Computed values

We ran PBEsol ΔSCF on r2SCAN+rVV10 geometries on a Si atom (in a molecule with no bond to the surface; bonded to N and 3 C) of intact adsorbed SiMe3(NEt2) on ruthenium (0001) bearing a complete H adlayer in the fcc positions (adsorbed at an areal density of 0.99/nm²) (remark: not checked against measurements; at best metastable, as a reacted form is lower; the hole is probably overscreened in this small cell) and found that its core-level Si 2p3/2 binding-energy shift (relative to Si bonded to N and 3 C in gaseous SiMe3(NEt2), after adding the adsorbate-free surface's work function) is -0.62 eV. We ran rev-vdW-DF2//r2SCAN+rVV10 on the etch step (*Si)2(*SiH)Si• + F2(g) → (*Si)2(*SiH)SiF + F(g) (the dangling bond taking F from F2) on Si(100)-(2×1), with one H on each dimer atom (1.18 nm² cell) (remark: r2SCAN+rVV10 missed its lab check on barriers; no saddle was found; other bonds change too; semilocal DFT tends to lower or remove radicals' barriers) and found that its max(E_later − E_earlier) over all pairs of states on the reaction pathway, desorption included is 4.10 eV. When the reaction O-Zr(NMe2)3* + O3 → O-Zr(NMe2)2(NMeCH2-OOOH)* (oxidant's insertion; following O-H* + Zr(NMe2)4 → O-Zr(NMe2)3* + HNMe2; the grafted Zr is bonded to one O and one OH of the surface) on α-cristobalite SiO2(101) with 4.9 single silanols per nm² (1.63 nm² cell) is calculated with RPBE//r2SCAN+rVV10 (remark: not checked against measurements; other bonds change too; the starting surface has a lower form), the reaction energy ΔE, separated reactants → product is -1.53 eV. We ran DFT (r2SCAN) on Li interstitial at the As-core 90° Shockley partial dislocation in BAs (space group F-43m, cubic) (Burgers vector 1/6⟨112⟩, line along ⟨110⟩, glide plane (111), core structure: glide set, with the double-period reconstruction, one defect per 13.5 Å of line) and found that its nearest-neighbor distance of Li in bulk, q = +1 is 2.12 Å and its Lowdin charge of Li, bulk defect in charge state +1 is 0.77 e. We ran DFT (r2SCAN) on a Mg atom occupying a Sc lattice site neighboring a F atom occupying an O lattice site in cubic Sc2O3 (space group Ia-3, cubic) (lowest-energy structure taken separately for each charge) (remark: the pair may not be bound; not checked against measurements) and found that its ΔV_rel (q = -2, E_F = E_V) is 4.2 Å3, its trace of the relaxation volume tensor for q = -2, E_F at the CBM is 1.6 Å3, its (dE_f/dε_∥)_min over orientations, (001) biaxial strain, tension positive, q = -2, E_F = E_VBM is -56 meV/%, its maximum dE_f/dε over defect orientations for biaxial tensile strain in the (001) plane, q = -2, E_F at the VBM is -48 meV/%, its lowest slope of formation energy vs. tensile strain among defect orientations, uniaxial stress along [110], charge -2, Fermi level at the valence band maximum is -36 meV/% and its upper limit over orientations of the formation energy vs. tensile strain slope, uniaxial stress along [110], charge -2, Fermi energy at the valence band edge is -6 meV/%. We ran r2SCAN on HSE06 geometries on an O atom occupying a N lattice site neighboring a B atom occupying an Al lattice site in wurtzite AlN (charge 0, spin 1/2, about Cs symmetry, nucleus: B with 3 N at 1.59 to 1.60 Å and 1 Al at 2.46 Å, part of the defect and with the most spin) and found that its e²qQ/h for ¹¹B is 0.00 MHz and its ∫(ρ↑ − ρ↓) dV over the atom's Voronoi cell is 0.492 electrons. When a Si vacancy with added 4 H near the interface of Si4O5N2 on Si(001) (1.0 Å into the Si from interface 1) is calculated with hybrid DFT (HSE06) (remark: one site in one model; its rebonding leaves an atom further out short of a bond; not checked against measurements), the E_b relative to 4 free H atoms (positive if bound), at fixed charge q = +2 is 11.11 eV. We ran r2SCAN ΔSCF on HSE06 geometries on a Si atom (bonded to 1 H at 1.74 Å and 4 C at 1.89 to 1.95 Å; bonded to the added H; 4.7 Å into the 4H-SiC from the interface) at interstitial H (charge -1; 5.5 Å into the 4H-SiC from the interface) in a stack of SiO2 on 4H-SiC(1-100) (remark: atoms' shifts narrowly missed their lab check; one small model of the interface; the frozen core made Si's shifts 12% too large in test molecules) and found that its Si 2p core-level shift (CLS) referenced to the average binding energy inside the 4H-SiC with the defect absent is -0.66 eV.